First-principles data

- cubic VIr (space group No. 221): DFT (PBEsol) density of states within about 0.2 eV of the Fermi level 1.503 states/eV per atom, mean Fermi velocity 3.088 10⁵ m/s, spin polarisation near the Fermi level 36.97 %, largest spin moment on one atom 1.091 μB